At the DFT (r2SCAN) level, the (010) surface of Hf4NbC3N2 [Imm2] (9.0 Å film) shows a vacuum work function of 2.91 eV.

At the vdW-DF2 level, the (100) surface of CoNi4Si10 [C2/m] (11.0 Å film) shows a vacuum work function of 4.82 eV.

According to DFT-LDA, a (0001)-oriented surface of Li-Al compound Li$_3$Al$_2$ [R$\bar{3}$m] (18.8-Å-thick slab) has a vacuum work function of 4.08 eV.

According to DFT (PBE), a thin (0001)-oriented layer of In (thickness ~8 Å, Al replacing the outermost In atoms) has a vacuum work function of 4.38 eV.

At the DFT (PBE) level, a (0001)-oriented surface of Nb-Mo compound NbMo$_2$ [P$\bar{3}$m1] (11.2-Å-thick slab) shows a vacuum work function of 3.88 eV.

At the DFT-LDA level, a (100)-oriented surface of NbAs$_2$ (niobium arsenide) [C2/m] (8.1-Å-thick slab) shows a vacuum work function of 4.82 eV.

Measurements on Pt2Si (I4/mmm) find a work function of 5.6 eV. According to DFT (PBE), tetragonal Pt$_2$Si(100) (9.8-Å-thick slab) has a vacuum work function of 5.28 eV.

According to r2SCAN+D3(BJ), a (110)-oriented surface of Zr$_3$Si (zirconium silicide) [P4$_2$/n] (7.7-Å-thick slab) has a vacuum work function of 3.36 eV.